Computed values

one-shot HSE06 on r²SCAN+rVV10 orbitals and geometries run on a free-standing (101) film of 6 cation layers cut from tetragonal (P42/nmc) HfO2, indexed on a 3.6 × 3.6 × 5.2 Å cell, with 2 H2O taken up on each face, doped with 1 Ti for Hf per 45 Å² cell, dopants in the middle layers (remark: not checked against measurements) finished: solution energy relative to rutile TiO₂ and monoclinic HfO₂ = 0.194 eV per Ti